HZO (HfZrO4) [Pc, monoclinic], hydrogen-strontium pair (H_i–Sr_Hf), alloy with ordered site occupancy
functional: HSE
remark: the host may rearrange around Sr_Hf–H_i(+2); the host may rearrange around Sr_Hf(+2)
binding energy Eb (positive means attraction) for Fermi level at the host's own trapped hole's level: -0.04 eV

IGZO (InGaZnO4) [P2/m, monoclinic], vacancy-gallium pair (Va_In–Ga_Zn), alloy with ordered site occupancy
functional: HSE
remark: Ga_Zn–v_In can rearrange into a lower defect
binding energy Eb (positive means attraction) for (Ga_Zn-Va_In)^{-} from Ga_Zn^{+} + Va_In^{2-}: 0.76 eV
binding energy Eb (positive means attraction) for (Ga_Zn-Va_In)^{2-} from Ga_Zn^{+} + Va_In^{3-}: 0.96 eV

A-type lanthanum oxide, nitrogen-germanium pair (N_O–Ge_La)
functional: HSE
binding energy Eb (positive means attraction) for EF at midgap: 1.03 eV
binding energy Eb (positive means attraction) for neutral pair from neutral constituents: 2.75 eV

CuAu-type InGaAs2, zinc-tin pair (Zn_Ga–Sn_In), alloy with ordered site occupancy
functional: HSE
binding energy Eb (positive means attraction) for EF at the VBM: 0.28 eV
binding energy Eb (positive means attraction) for EF at midgap: 0.28 eV
binding energy Eb (positive means attraction) for EF at the CBM: 0.28 eV
binding energy Eb (positive means attraction) for neutral pair from neutral constituents: 0.90 eV

cubic diamond (carbon), oxygen-germanium pair (O_C–Ge_C)
functional: r²SCAN
binding energy Eb (positive means attraction) for (Ge_C-O_C)^{2+} from Ge_C^{0} + O_C^{2+}: 1.85 eV
binding energy Eb (positive means attraction) for (Ge_C-O_C)^{+} from Ge_C^{0} + O_C^{+}: 1.97 eV
binding energy Eb (positive means attraction) for (Ge_C-O_C)^{0} from Ge_C^{0} + O_C^{0}: 1.81 eV
binding energy Eb (positive means attraction) for (Ge_C-O_C)^{-} from Ge_C^{0} + O_C^{-}: 2.37 eV
binding energy Eb (positive means attraction) for (Ge_C-O_C)^{2-} from Ge_C^{0} + O_C^{2-}: 2.99 eV

sapphire (alumina), copper-nitrogen pair (Cu_i–N_O)
functional: PBE0
remark: N_O–Cu_i(+5) may not be converged
binding energy Eb (positive means attraction) for (N_O-Cu_i)^{5+} from N_O^{3+} + Cu_i^{2+}: -1.68 eV

low quartz (silica), fluorine-carbon pair (F_O–C_O)
functional: PBE0
remark: C_O–F_O(+1) has rearranged away from the named sites
binding energy Eb (positive means attraction) for (C_O-F_O)^{+} from C_O^{0} + F_O^{+}: 0.57 eV

monoclinic hafnium oxide [P21/c, monoclinic], lithium-magnesium pair (Li_i–Mg_Hf)
functional: HSE
binding energy Eb (positive means attraction) for (Mg_Hf-Li_i)^{-} from Mg_Hf^{2-} + Li_i^{+}: 1.24 eV

wurtzite aluminum nitride, vacancy-hafnium pair (Va_Al–Hf_Al)
functional: HSE
remark: v_Al can rearrange into a lower defect
binding energy Eb (positive means attraction) for (Hf_Al-Va_Al)^{2+} from Hf_Al^{+} + Va_Al^{+}: -0.55 eV
binding energy Eb (positive means attraction) for (Hf_Al-Va_Al)^{+} from Hf_Al^{+} + Va_Al^{0}: 0.37 eV
binding energy Eb (positive means attraction) for (Hf_Al-Va_Al)^{0} from Hf_Al^{+} + Va_Al^{-}: 1.33 eV
binding energy Eb (positive means attraction) for (Hf_Al-Va_Al)^{-} from Hf_Al^{+} + Va_Al^{2-}: 1.71 eV
binding energy Eb (positive means attraction) for (Hf_Al-Va_Al)^{2-} from Hf_Al^{+} + Va_Al^{3-}: 2.13 eV

β-gallium oxide, hydrogen-zinc pair (H_i–Zn_Ga)
functional: PBE0
binding energy Eb (positive means attraction) for (Zn_Ga-H_i)^{+} from Zn_Ga^{0} + H_i^{+}: 0.42 eV
binding energy Eb (positive means attraction) for (Zn_Ga-H_i)^{0} from Zn_Ga^{-} + H_i^{+}: 0.74 eV

cubic boron arsenide, silicon-beryllium pair (Si_B–Be_B)
functional: HSE
binding energy Eb (positive means attraction) for (Be_B-Si_B)^{0} from Be_B^{-} + Si_B^{+}: 0.49 eV

zinc-blende indium phosphide [F-43m, cubic], oxygen-beryllium pair (O_P–Be_In)
functional: r²SCAN
binding energy Eb (positive means attraction) for (Be_In-O_P)^{0} from Be_In^{-} + O_P^{+}: 0.63 eV

4H-silicon carbide, nitrogen-boron pair (N_C–B_Si)
functional: r²SCAN
binding energy Eb (positive means attraction) for (B_Si-N_C)^{0} from B_Si^{-} + N_C^{+}: 0.91 eV

zircon-type ZrSiO4, hydrogen-lanthanum pair (H_i–La_Zr)
functional: PBE0
binding energy Eb (positive means attraction) for (La_Zr-H_i)^{2+} from La_Zr^{+} + H_i^{+}: 0.21 eV
binding energy Eb (positive means attraction) for (La_Zr-H_i)^{0} from La_Zr^{-} + H_i^{+}: 0.48 eV
binding energy Eb (positive means attraction) for (La_Zr-H_i)^{2-} from La_Zr^{-} + H_i^{-}: -0.03 eV

c-silicon, divacancy (Va_Si–Va_Si)
functional: HSE
remark: the host may rearrange around v_Si(-2)
binding energy Eb (positive means attraction) for EF at the CBM: 1.68 eV

monoclinic ZrO2 [P21/c], Sc on Zr's site next to Ta on Zr's site
functional: HSE
remark: the host may rearrange around Sc_Zr(+1)
binding energy Eb (positive means attraction) for Fermi level at the host's own trapped hole's level: -0.02 eV

bixbyite indium oxide [Ia-3, cubic], oxygen–indium divacancy (Va_O–Va_In)
functional: HSE
remark: the host may rearrange around v_In–v_O(+3); v_In(+2) can rearrange into a lower defect; the host may rearrange around v_In(+2)
binding energy Eb (positive means attraction) for Fermi level at the host's own trapped hole's level: 0.38 eV

quartz-type germanium dioxide, phosphorus-aluminum pair (P_Ge–Al_Ge)
functional: PBE0
binding energy Eb (positive means attraction) for (Al_Ge-P_Ge)^{+} from Al_Ge^{0} + P_Ge^{+}: 0.43 eV
binding energy Eb (positive means attraction) for (Al_Ge-P_Ge)^{0} from Al_Ge^{-} + P_Ge^{+}: 1.05 eV

MgO [Fm-3m], Ga on Mg's site next to Na on Mg's site
functional: HSE
binding energy Eb (positive means attraction) for (Ga_Mg-Na_Mg)^{0} from Ga_Mg^{+} + Na_Mg^{-}: 0.45 eV
binding energy Eb (positive means attraction) for (Ga_Mg-Na_Mg)^{2-} from Ga_Mg^{-} + Na_Mg^{-}: -0.29 eV

beta-silicon nitride [P63/m, hexagonal], vacancy-carbon pair (Va_Si–C_Si)
functional: r²SCAN
remark: the host may rearrange around C_Si–v_Si(-2); C_Si–v_Si can rearrange into a lower defect; v_Si can rearrange into a lower defect
binding energy Eb (positive means attraction) for (C_Si-Va_Si)^{2-} from C_Si^{0} + Va_Si^{2-}: 1.44 eV

zinc-blende gallium antimonide [F-43m, cubic], hydrogen-tellurium pair (H_i–Te_Sb)
functional: HSE
remark: the host may rearrange around Te_Sb–H_i(0); the host may rearrange around H_i(-1)
binding energy Eb (positive means attraction) for (Te_Sb-H_i)^{0} from Te_Sb^{+} + H_i^{-}: 0.73 eV

zinc-blende gallium arsenide, tin-sulfur pair (Sn_Ga–S_As)
functional: HSE
binding energy Eb (positive means attraction) for (S_As-Sn_Ga)^{2+} from S_As^{+} + Sn_Ga^{+}: -0.48 eV
binding energy Eb (positive means attraction) for (S_As-Sn_Ga)^{0} from S_As^{+} + Sn_Ga^{+} + 2 e⁻: 0.47 eV

wurtzite zinc oxide [P63mc, hexagonal], sodium-silver pair (Na_Zn–Ag_Zn)
functional: HSE
remark: a level of Na_Zn may be missing
binding energy Eb (positive means attraction) for (Ag_Zn-Na_Zn)^{0} from Ag_Zn^{+} + Na_Zn^{-}: 0.58 eV
binding energy Eb (positive means attraction) for (Ag_Zn-Na_Zn)^{-} from Ag_Zn^{0} + Na_Zn^{-}: 0.21 eV
binding energy Eb (positive means attraction) for (Ag_Zn-Na_Zn)^{2-} from Ag_Zn^{-} + Na_Zn^{-}: -0.49 eV

fluorite calcium fluoride, hydrogen-fluorine pair (H_i–F_i)
functional: r²SCAN
binding energy Eb (positive means attraction) for (F_i-H_i)^{+} from F_i^{0} + H_i^{+}: 0.18 eV
binding energy Eb (positive means attraction) for (F_i-H_i)^{0} from F_i^{-} + H_i^{+}: 1.48 eV
binding energy Eb (positive means attraction) for (F_i-H_i)^{2-} from F_i^{-} + H_i^{-}: -0.36 eV